{"compound": "ZrPtGe", "space_group": "P6̄m2, hexagonal", "method": "HSEsol", "calculated electronic band gap [eV]": 0.00}
{"compound": "Ta₅V", "space_group": "P2/m, monoclinic", "method": "mBEEF", "calculated electronic band gap [eV]": 0.00}
{"compound": "LuInGa₂N₄", "space_group": "P3m1, trigonal", "system": "on the lattice of ScInGa2N4", "method": "HSE06", "calculated electronic band gap [eV]": 2.08}
{"compound": "Hg₃S₂Se", "space_group": "P6₃mc, hexagonal", "method": "vdW-DF-cx", "calculated electronic band gap [eV]": 0.00}
{"compound": "Ti₅MoCo₄", "space_group": "P4/mmm, tetragonal", "system": "-1.5% biaxial strain in the (110) plane", "method": "HSE06", "calculated electronic band gap [eV]": 0.00}
{"compound": "Sr2RuH6", "space_group": "Fm-3m", "system": "+3% biaxial strain in the (001) plane, other dimensions held", "method": "HSE06", "calculated electronic band gap [eV]": 3.58}
{"compound": "Hf₄IrAg", "space_group": "P4/mmm, tetragonal", "method": "mBEEF", "calculated electronic band gap [eV]": 0.00}
{"compound": "SrMgS₂", "space_group": "P4/mmm, tetragonal", "system": "on the lattice of CaMgS2", "method": "r²SCAN", "calculated electronic band gap [eV]": 2.57}
{"compound": "Pb₂SnS₂Te", "space_group": "P3̄m1, trigonal", "system": "at 6 GPa", "method": "CAM-B3LYP", "remark": "doubtful: the run may have ended in a false, metastable or unconverged electronic or spin state", "calculated electronic band gap [eV]": 0.29}
{"compound": "ordered In₀.₈Al₀.₂As", "space_group": "I4̄, tetragonal", "method": "HSE06", "calculated electronic band gap [eV]": 0.86}
{"compound": "ordered AgGe₀.₅Sn₀.₅", "space_group": "P4/mmm, tetragonal", "method": "HISS", "calculated electronic band gap [eV]": 0.00}
{"compound": "BaScAgTeSe₂", "space_group": "Cmc2₁, orthorhombic", "method": "DD-PBE0", "calculated electronic band gap [eV]": 1.56}